Calculated properties

HfV7S14(0001) (P-3)
functional: PET-MAD
adsorption energy of whole CH4 by a learned potential, which relaxed the structures: -0.66 eV

Y2CrO6(310) (C2/c)
functional: PET-MAD
adsorption energy of whole CH4 by a learned potential, which relaxed the structures: -0.32 eV